| formula | symmetry | case | functional | remark | result |
|---|---|---|---|---|---|
| Ti8AlC4 (titanium aluminum carbide) | C2/m | H_i[0], 26-atom cell | hybrid DFT (HSE06) | - | D(E) averaged from about 0.4 eV below to about 0.4 eV above E_F 0.384 states/eV per atom |
| Mo4Se6TeS | P1 | - | HSE06+D3(BJ) | - | D(E) averaged from about 0.4 eV below to about 0.4 eV above E_F 0.145 states/eV per atom; E_mix (ref. Mo2Se3Te and Mo2Se3S, both P-1) 0.703 meV atom⁻¹ |
| layered perovskite Sr2RuO4 | - | Re_Ru, 1 in 5 | DFT-PBEsol | - | D(E) averaged from about 0.4 eV below to about 0.4 eV above E_F 0.369 states/eV per atom; spin polarization near E_F -1.26 %; net spin magnetic moment per cell 1.721 μB; largest on-site spin moment 0.245 μB |
| SrRhGe2Si | I4mm | - | r²SCAN+SOC | - | D(E) averaged from about 0.4 eV below to about 0.4 eV above E_F 0.352 states/eV per atom |
| Co3GaAl3 intermetallic | R-3m | Zn_Ga, 1 in 4 | DFT-PBEsol | - | D(E) averaged from about 0.4 eV below to about 0.4 eV above E_F 0.534 states/eV per atom; spin polarization near E_F 8.24 %; net spin magnetic moment per cell 2.494 μB; largest on-site spin moment 0.229 μB |
| Y2Pt3AlSi4 (yttrium platinum aluminum silicide) | P-4m2 | V_Pt[0] (4-fold site), 30-atom cell | hybrid DFT (HSE06) | - | D(E) averaged from about 0.4 eV below to about 0.4 eV above E_F 0.255 states/eV per atom |
| Ta3WTi2C6 (tantalum tungsten titanium carbide) | P-1 | V_C[0] (next to 3 Ta and 3 Ti), 24-atom cell | r²SCAN+D3(BJ)-ATM | - | D(E) averaged from about 0.4 eV below to about 0.4 eV above E_F 0.324 states/eV per atom |
| TiCu3S4 | P-43m | - | hybrid DFT (HSE06) | - | D(E) averaged from about 0.4 eV below to about 0.4 eV above E_F 0.625 states/eV per atom |
| Sr4SbTe3 | Pm-3m | Bi_Sb, 1 in 4 | DFT (r2SCAN) | - | D(E) averaged from about 0.4 eV below to about 0.4 eV above E_F 0.528 states/eV per atom |
| AuAg2In | P4/mmm | Pb substituting for In, 1 in 8 | r²SCAN+SOC | - | D(E) averaged from about 0.4 eV below to about 0.4 eV above E_F 0.303 states/eV per atom |
| NbIr | P4/mmm | Cd substituting for Ir, 1 in 16 | TM | - | D(E) averaged from about 0.4 eV below to about 0.4 eV above E_F 0.757 states/eV per atom |
| La2Rh3PdGa4 intermetallic | C222 | Sn_Ga (site 1 of 3), 1 in 12 | DFT-PBEsol | - | D(E) averaged from about 0.4 eV below to about 0.4 eV above E_F 0.636 states/eV per atom |
| Pt4SSe7 | P3m1 | neutral H interstitial, 36-atom cell | BEEF-vdW | - | D(E) averaged from about 0.4 eV below to about 0.4 eV above E_F 0.219 states/eV per atom |
| FePd5Au2 intermetallic | I4/mmm | Os_Fe, 1 in 4 | DFT-PBEsol | - | D(E) averaged from about 0.4 eV below to about 0.4 eV above E_F 1.078 states/eV per atom; spin polarization near E_F -8.31 %; net spin magnetic moment per cell 2.847 μB; largest on-site spin moment 3.358 μB |
| Sr5Au2Sn5 intermetallic | C2/m | Sr_Sn[0] (8-fold site), 36-atom cell | DFT-PBEsol | doubtful: a label or description may not fit the structure that was computed | D(E) averaged from about 0.4 eV below to about 0.4 eV above E_F 0.477 states/eV per atom |
| Mg3Rh3In intermetallic | R-3m | In_i[0], 28-atom cell | DFT (r2SCAN) | - | D(E) averaged from about 0.4 eV below to about 0.4 eV above E_F 0.257 states/eV per atom |